First-principles data

Within transition-state theory on HSE06-D3(BJ)//r2SCAN+rVV10, the reaction O-[C4H12NSi]* + Mo(NtBu)2(NMe2)2 → O-Mo(NtBu)2(NMe2)* + [C4H12NSi]NMe2 (Mo(NtBu)2(NMe2)2 = bis(tert-butylimido)bis(dimethylamido)molybdenum) at a full inhibitor layer of bis(dimethylamino)dimethylsilane (bound by SiMe2(NMe2)2 + H* → SiC4H12N* + C2H7N; 1.8 per nm²), less one molecule per cell, on amorphous Al2O3 with 7.2 OH per nm² (1.11 nm² cell, gas at 10 Pa) (remark: not checked against measurements; an unconfirmed saddle; crowded by its periodic images; one patch of a glass that a learned potential made; other bonds change too; the slab has a lower form; with estimated vibrations) is found to have a log10 of the rate constant of the reaction from the adsorbed state in s⁻¹ (250 °C) of -9.0.
The reaction O-H* + Si2Cl6 → O-Si(SiCl3)Cl2* + HCl at a full inhibitor layer of (dimethylamino)trimethylsilane (bound by SiMe3(NMe2) + H* → SiC3H9* + C2H7N; 2.8 per nm²) on amorphous SiO₂ surface with an OH density of 4.1 nm⁻² (1.45 nm² surface unit cell) was studied in r2SCAN+rVV10 (remark: not checked against measurements; one patch of a glass that a learned potential made; the slab has a lower form), where its transition-state energy (relative to the separated reactants) equals 1.93 eV, its activation barrier (from the adsorbed state) equals 2.43 eV, its shift of the transition-state energy by the inhibitor (inhibited less uninhibited surface, each at its best site) equals 1.91 eV, its reaction energy (from the separated reactants to the adsorbed products) equals 0.71 eV and its reaction energy (from the separated reactants to the separated products) equals 0.93 eV.
single K atom on freestanding 1H-MoS₂ monolayer with one S vacancy in the top S layer was studied in r2SCAN+rVV10 (remark: not checked against measurements), where its barrier to pass through the sheet from where it lands (from above) equals 10.03 eV and its barrier to pass through the sheet from where it lands (from below) equals 9.71 eV.
Y₅Si₃ (space group P6₃/mcm) (relaxed using the r2SCAN functional) was studied in LAK + Boltzmann transport with a constant mean free path (remark: not checked against measurements), where its transverse orbital magnetoresistance Δρ/ρ (averaged over three axes, with field times mean free path at 100 T nm) equals 2.0 %, its transverse orbital magnetoresistance Δρ/ρ (averaged over three axes, with field times mean free path at 1000 T nm) equals 38 %, its longitudinal orbital magnetoresistance Δρ/ρ (averaged over three axes, with field times mean free path at 100 T nm) equals 0.73 % and its longitudinal orbital magnetoresistance Δρ/ρ (averaged over three axes, with field times mean free path at 1000 T nm) equals 10 %.
A vacancy–vacancy defect pair (VO–VO) in zircon-type hafnium orthosilicate (most stable geometry for each charge state) was studied in HSE (remark: not checked against measurements), where its change in formation energy at a hydrostatic volume change of -1.5% (charge +2, Fermi level at the valence band top) equals -2 meV, its change in formation energy at a hydrostatic volume change of +1.5% (charge +2, Fermi level at the valence band top) equals -11 meV, its change in formation energy at +2% biaxial strain in the (001) plane (charge +2, Fermi level at the valence band top) equals -140 meV, its change in formation energy at -1% strain under uniaxial stress along [100] in the most favourable orientation (charge +2, Fermi level at the valence band top) equals -39 meV and its change in formation energy at +1% strain under uniaxial stress along [100] in the most favourable orientation (charge +2, Fermi level at the valence band top) equals -101 meV.
the gas-phase reaction InH2F → InHF + H was studied in a collision-limit estimate on CCSD(T)//PBE0-D3(BJ) (remark: not checked against measurements), where its log10 of an upper bound on the high-pressure rate constant in s⁻¹ (200 °C) equals -15.3, its log10 of an upper bound on the high-pressure rate constant in s⁻¹ (300 °C) equals -9.7 and its log10 of an upper bound on the high-pressure rate constant in s⁻¹ (400 °C) equals -5.8.
Within r2SCAN on HSE06 geometries, a vacancy–silicon defect pair (VZn–SiGa) in indium gallium zinc oxide (space group P2/m) (Ga and Zn ordered in rows, charge 0, spin 1/2, about C1 symmetry, nucleus: Si with 4 O at 1.62 to 1.68 Å, part of the defect, 5.26 Å from the atom with the most spin) (remark: this charge is never the stable one) is found to have a net spin on the atom (in its Voronoi cell) of 0.000 electrons.
HfO₂:Tm (Pca2₁, 12.5% cation-site substitution, 3.12% of O sites vacant for charge balance) (zero stress, one Hf₂₈Tm₄O₆₂ special quasirandom structure (SQS)) was studied in r2SCAN+rVV10 (remark: not checked against measurements), where its lattice constant a equals 5.237 Å, its lattice constant b equals 5.051 Å and its lattice constant c equals 5.101 Å.
Within harmonic transition-state theory on optB88-vdW//rev-vdW-DF2, the reaction Ni(CH2CHCH2)* → Ni(CH2CHCH)* + H* on Ni/Si-terminated NiSi(111) (remark: the same calculation in rev-vdW-DF2 missed its lab check on barriers; the barrier may be too low, as DFT didn't follow the whole path) is found to have a log10 of the forward rate constant in s⁻¹ (200 °C) of 0.5, a log10 of the forward rate constant in s⁻¹ (300 °C) of 2.7, a log10 of the forward rate constant in s⁻¹ (400 °C) of 4.3 and a log10 of the backward rate constant in s⁻¹ (300 °C, per site at unit coverages) of 1.2.
The recoil ejection of Cl from the surface of Si(111), with one H on each top Si atom, then modified (H replaced by Cl: 7.8 per nm²) (kick along the outward normal to the Cl atom, which has 1 Cl-Si bond to the surface and is outermost, 1.15 nm² cell at 0 K, one trajectory after a recoil of 4.972 eV) was studied in r2SCAN molecular dynamics, where its magnetic moment within the Cl's atomic spheres (at 10.26 fs) equals 0.00 μB, its magnetic moment within the Cl's atomic spheres (at 23.04 fs) equals 0.00 μB, its magnetic moment within the Cl's atomic spheres (at 39.4 fs) equals 0.00 μB, its magnetic moment within the Cl's atomic spheres (at 57.49 fs) equals 0.39 μB and its magnetic moment within the Cl's atomic spheres (at 85.31 fs) equals 0.46 μB.
Within r2SCAN+rVV10//rev-vdW-DF2, dissociation of adsorbed CH₃C(CH)O into adsorbed CH₃C(C)O and an adsorbed H atom on Si-terminated MnP-type RhSi(011) (axes b < a < c) (remark: the same calculation in rev-vdW-DF2 missed its lab check) is found to have an activation barrier from the adsorbed reactant of 1.44 eV.
the manganese–yttrium neutral-atom pair in isolation (lowest electronic state found, relative to the separated-atom limit) was studied in scalar-relativistic MP2 (remark: not checked against measurements), where its interaction energy (0.35 Å apart) equals 4429.6 eV, its interaction energy (0.4 Å apart) equals 3057.2 eV, its interaction energy (0.45 Å apart) equals 2193.8 eV, its interaction energy (0.5 Å apart) equals 1607.9 eV, its interaction energy (0.6 Å apart) equals 905.4 eV and its interaction energy (0.8 Å apart) equals 297.6 eV.
Within HSE, a Si vacancy with added 3 H near the interface of SiO2 on Si(001) (model 3) (3.4 Å deep in Si, measured from interface 1) (remark: one site in one model; a nearby site is lower; a lower state of another sort isn't counted; includes a wider rearrangement of the stack; not checked against measurements) is found to have a binding energy (positive if bound) relative to 3 separate atoms of interstitial H 8.3 Å into the Si (Fermi level at the VBM of Si) of 4.59 eV and a binding energy (positive if bound) relative to 3 separate atoms of interstitial H 8.3 Å into the Si (Fermi level at mid-gap of Si) of 6.23 eV.
Within DFT-LDA, HfO₂:Be (Pca2₁, 3.12% cation-site substitution, 1.56% of O sites vacant for charge balance) (single-domain (001) epitaxial film at 0% in-plane biaxial strain, single Hf₃₁BeO₆₃ SQS, 1 ∥ long axis, 3 ∥ polarization defined relative to the fluorite phase) (remark: not checked against measurements) is found to have an elastic constant C11 of 397 GPa, an elastic constant C22 of 389 GPa, an elastic constant C33 of 372 GPa, an elastic constant C23 of 127 GPa, an elastic constant C13 of 130 GPa and an elastic constant C12 of 162 GPa.
the reaction Si(SiCl₃)(g) + e⁻ → Si⁺(g) + SiCl₃⁻(g) + e⁻ was studied in PBE0-D3(BJ)//ωB97X-D3(BJ) (remark: not checked against measurements), where its thermochemical threshold energy at 0 K equals 8.20 eV.
Within r2SCAN+rVV10, host Ga-O bond close to the interface of an amorphous HfO₂ film on amorphous InGa₃Zn₂O₈ (1.6 Å into the amorphous InGa3Zn2O8 from interface 2, total charge 0, reaction: among the atoms of Ga-O + H2, a step that breaks Ga-O, In-O, In-O, Hf-O, Hf-H and H-H and forms In-H, O-Hf and O-H) (remark: one path at one site in one model; the products have a lower arrangement; not checked against measurements) is found to have an energy of the final state relative to the neutral site alone and H2 in the gas of 1.77 eV.
Within rev-vdW-DF2//r2SCAN+rVV10, the reaction Ru(tmm)(CO)3 → Ru(tmm)(CO)2* + CO (Ru(tmm)(CO)3 = tricarbonyl(trimethylenemethane)ruthenium) at a full inhibitor layer of pivalic acid (bound by tBuCOOH + NH2* → C5H9O2* + NH3; 3.4 per nm²), less one molecule per cell, on a-Si₃N₄ with 4.3 NH₂/nm² and 4.3 NH/nm² (1.16 nm² surface unit cell) (remark: not checked against measurements; its edge-sharing tetrahedra may be unusually reactive; one patch of a glass that a learned potential made; the slab has a lower form) is found to have a reaction energy (from the separated reactants to the adsorbed products) of 1.31 eV and a reaction energy (from the separated reactants to the separated products) of 1.31 eV.
rock-salt zirconium mononitride (space group Fm-3m) was studied in PBEsol + Boltzmann transport (remark: the same calculation in r2SCAN missed its lab check), where its electron mean free path at 295 K, as ρλ over the phonon-limited resistivity equals 6.06 nm and its current-weighted electron mean free path at 295 K equals 6.28 nm.
the aqueous cleavage of the Hf-O bond of Hf(OH)3-OY(OH)2(H2O) (a cluster model of doped or mixed HfO2) by HF with H3O⁺ (3 additional explicit water molecules, 1 M preassociated etchant, incoming ligand binds to the metal first) was studied in ωB97M-V/SMD//B3LYP-D4 (remark: this method missed its lab check; the change with temperature is unreliable; the metal has fewer neighbors than in many solids, so may react far more easily than its film; the metal may hold too few waters; ωB97M-V's barriers on metals are below measured ones; forms with a further bridge, which can be much lower, were left out), where its Gibbs energy barrier at 80 °C (largest rise from the reactants or any minimum reached first) equals 50.6 kJ/mol and its log10 of the Eyring rate per bond in s⁻¹ (80 °C, 1 mol/L of preassociated etchant) equals 5.4.
Within HSE06 on r2SCAN+rVV10 geometries, a 5-layer stack of WS2 in AbA BcB CaC BcB CbC stacking (sites labeled bottom to top, uppercase for anions and lowercase for cations) (remark: not checked against measurements) is found to have a conduction band minimum relative to the vacuum above (at K) of -3.848 eV, a share of the conduction band minimum on layer 1 from the bottom of 100 %, a share of the conduction band minimum on layer 2 from the bottom of 0.00 %, a share of the conduction band minimum on layer 3 from the bottom of 0.00 %, a share of the conduction band minimum on layer 4 from the bottom of 0.00 % and a share of the conduction band minimum on layer 5 from the bottom of 0.00 %.
Within HSE06 on r2SCAN+rVV10 geometries, Gd in place of Zr at the 180° domain wall on (010) in polar orthorhombic (Pca21) ZrO2 (with the tetragonal pattern reversed and the polar layers in register, which is locally Pbca, charge -1, defect at (0, 0, 0) of the non-polar parent's cell, one defect per 54 Å² of wall, wall moving with oxygen crossing the cation plane) (remark: not checked against measurements; uncorrected for its images' field, which can attract the wall) is found to have a barrier for the wall to step through the defect (easier direction) of 0.851 eV, a barrier for the wall to step through the defect (harder direction) of 0.882 eV, a highest overall climb for the wall to pass the defect (easier direction) of 0.851 eV and a highest overall climb for the wall to pass the defect (harder direction) of 0.882 eV.
the gas-phase dissociative electron attachment e⁻ + Ir(allyl)(CO)3 → Ir(CO)3 + allyl⁻ was studied in PBE0-D3(BJ)//ωB97X-D3(BJ) (remark: not checked against measurements), where its thermochemical threshold energy at 0 K equals 2.39 eV.
Within HSE06 ΔSCF, a C atom (bonded to 3 Si at 1.79 to 1.80 Å; 0.0 Å from the defect's centre; 0.8 Å into the 4H-SiC from the interface at the C face (000-1) of 4H-SiC) at a C dangling bond (backed by three Si) (charge -1; 0.8 Å into the 4H-SiC from the interface at the C face (000-1) of 4H-SiC) in a stack of 4H-SiC/SiO₂ heterostructure formed on the polar faces (model no. 2) (remark: atoms' shifts narrowly missed their lab check; one small model of the interface) is found to have a core-level C 1s binding-energy shift (relative to the mean line inside the 4H-SiC without the defect) of -1.99 eV.
Within RPBE on r2SCAN+rVV10 geometries, one Fe atom on freestanding graphene containing a 55-77 Stone-Wales defect (remark: the same calculation in r2SCAN+rVV10 missed its lab check) is found to have a binding energy (at its deepest site, against the free atom, positive if bound) of 0.69 eV, an energy relative to the free atom (at the transition state for passing through) of 1.90 eV, an energy relative to an adatom on the pristine sheet (at its deepest site) of -0.71 eV and an energy relative to an adatom on the pristine sheet (at the transition state for passing through) of 1.87 eV.